HfC (space group Fm-3m), dissolved Pt, rich limits set by the pure elements or spontaneous vacancies, ignoring other compounds
functional: PBEsol on r2SCAN geometries
remark: the same calculation in r2SCAN missed its lab check
equilibrium activation energy Q for diffusion via C vacancies in the Hf-rich limit, measured from its lowest-energy site: 3.64 eV
activation energy for C-vacancy-mediated diffusion at equilibrium under C-rich conditions, referenced to the most stable site: 5.86 eV

TiC (space group Fm-3m), Be dissolved, rich limits set by the pure elements or spontaneous vacancies, ignoring other compounds
functional: RPBE on r2SCAN geometries
remark: the same calculation in r2SCAN missed its lab check
equilibrium activation energy Q for diffusion via C vacancies in the Ti-rich limit, measured from its lowest-energy site: 1.72 eV
activation energy for C-vacancy-mediated diffusion at equilibrium under C-rich conditions, referenced to the most stable site: 2.58 eV